First-principles data

DFT (PBEsol) gives a slab model of the (110) surface of CaMgAuIn (~12 Å thick, indexed on the ordered crystal's axes, outermost In replaced by Al) a work function φ of 3.88 eV.
DFT (PBEsol) predicts that the (10-10) facet of hexagonal La6RuSn2 in P-62m (21.8 Å thick film) has a work function φ of 2.63 eV.
HSE06 hybrid DFT gives the (110) facet of tetragonal Sc2PdCu in P4/mmm (9.2 Å thick film) a work function φ of 3.46 eV.
r2SCAN+SOC predicts that the (100) surface of Y2Pt2In in P4/mbm (11.5 Å film) has a work function φ of 3.14 eV.